Simulation summary

aqueous [Zr(C3H6NO3)(OH)3(H2O)2], capped octahedral, singlet, ligand bound by 1 amine N and 1 carboxyl O, protonated at alcohol O; ligand, in any protonation state: L-serinate / B3LYP-D4/C-PCM with 12 explicit outer waters / mean bond length from Zr to the ligand's carboxyl O: 2.197 Å / mean bond length from Zr to the ligand's amine N: 2.399 Å / mean bond length from Zr to hydroxide: 2.059 Å / mean bond length from Zr to water: 2.350 Å / number of hydrogen bonds donated to the outer waters: 7 / number of hydrogen bonds accepted from the outer waters: 6